First-principles data

HfMn2 (P63/mmc), (10-10) surface by r²SCAN (remark: on the Mn side of (10−10), next to Hf and Mn) => energy of NH3's fragments side by side in r2SCAN -2.39 eV